Simulation summary

Calculations on Ga8C3N4 [R-3m] with r²SCAN yield a shear modulus of elasticity of 95 GPa and a tensile modulus of 238 GPa.
Calculations on the (001) surface plane of Ti7C4Bi3 [Immm] with PBEsol yield a surface energy per unit area of 0.47 J/m².
With r²SCAN, we obtain for the (02-21) surface plane of LaBiAl2O6 [R3] a surface energy per unit area of 1.33 J/m².
With r²SCAN, we obtain for the (0001) surface of ErV17B36 [P6/mmm] a work function φ of 3.30 eV.
With r²SCAN, we obtain for Na2LiAgO2 [Ibam] a calculated min. direct gap of 1.63 eV.
Calculations on Zr4Zn5Al9 [Cmmm] with r²SCAN yield a volume of 16.7 A^3/atom.
With r²SCAN, we obtain for RbBaB3O6 [P6_322] a volume of 14.2 A^3/atom.
Experiment gives BaO (rocksalt, Fm-3m) a band gap of 4.0 eV. With HSE06, we obtain for BaO [Cmcm] a calculated E_g of 3.91 eV.
Calculations on Zn2GaSbN4 [P-3m1] with r²SCAN yield a high-frequency dielectric constant ε_∞ (r2SCAN) of 7.59.
Calculations on the (201) surface plane of Mg2SeS [P-4m2] with r²SCAN yield a surface energy per unit area of 0.76 J/m².
With DD-r2SCANH with spin-orbit coupling, we obtain for BaPbMgTeO6 [F-43m] a smallest vertical gap relative to the band gap E_g, both from DD-r2SCANH of 0.06 eV.
Calculations on CsZnScSeS2 [Cmc2_1] with HSE06 yield a calculated E_g of 2.98 eV.
Calculations on ThRu2P2 [P3_221] with r²SCAN yield a magnetic moment per atom of 0.00 μ_B/atom.
With r²SCAN, we obtain for W5TcAs12 [P-1] a shear modulus of elasticity of 85 GPa and a tensile modulus of 214 GPa.
Calculations on Cs2Co3Sb3 [P6_3/mcm] with r2SCAN+rVV10 yield a volume of 32.8 A^3/atom.
As measured, In2Si2O7 (C2/m) has a density of 5112 kg/m³. With r²SCAN, we obtain for In2Si2O7 [P2_1/c] a mass per unit volume of 5.06 g/cm3, a formation energy ΔE_cp relative to the most competing phases of -21 meV atom⁻¹ and a cohesive energy of the solid of 5.60 eV per atom.
Calculations on KY3Si4 [Pmmn] with r²SCAN yield a magnetic moment per atom of 0.00 μ_B/atom.
Calculations on SrGa2Te4 [I422] with r2SCAN+rVV10 yield a shear modulus of elasticity of 18 GPa and a tensile modulus of 46 GPa.
With r²SCAN, we obtain for the (111) surface plane of CoPt2Zn [P4/mmm] a surface energy per unit area of 1.55 J/m².
With G₀W₀@r2SCAN, before the exciton, we obtain for Hf3TiO8 [I-42m] a calculated G₀W₀ quasiparticle gap (excitonic effects neglected) of 5.65 eV.
Calculations on NaAgGeF6 [P2_1/c] with HSE06 yield a volume of 14.6 A^3/atom.
Calculations on Cs2K7Sb3 [P-3m1] with HSE06 yield a calculated E_g of 1.65 eV.
With r²SCAN, we obtain for K2Sc6S9 [P-31m] a shear modulus of elasticity of 25 GPa and a tensile modulus of 62 GPa.
Calculations on CuGaSi2As4 [I-42m] with HSE06 yield a calculated E_g of 0.60 eV.
With r2SCAN+rVV10, we obtain for U2V2O9(SeO4)2 [P-1] a magnetic moment per atom of 0.00 μ_B/atom.
Calculations on AgWO3 [Pm-3m] with r²SCAN yield a magnetic moment per atom of 0.00 μ_B/atom.
With r²SCAN, we obtain for Pr2Hf2O7 pyrochlore a ΔH_f of -3.81 eV per atom.
Calculations on Al4Sb3As [P6_3mc] with HSE06 yield a calculated min. direct gap of 1.65 eV.
Calculations on the (0001) surface plane of PdTeS [P3m1] with r2SCAN+rVV10 yield a surface energy per unit area of 0.44 J/m².
Calculations on FeC3 [Immm] with r²SCAN (remark: the magnetic order is undecided) yield a maximum local magnetic moment of 2.75 μ_B, a magnetization of 0.83 T, a magnitude of the spin polarisation P at the Fermi energy of 25 % and an energy of the lowest non-ferromagnetic order relative to the ferromagnetic state of 0.0 meV per magnetic atom.
Calculations on InAlSb2 [Pmc2_1] with r2SCAN+rVV10 yield a bulk elastic modulus of 51 GPa.
Calculations on a neutral Ti monovacancy in Ti33Ge2Si13 [F222] (Ti-rich regime) with r²SCAN yield a formation energy E_f of 0.18 eV.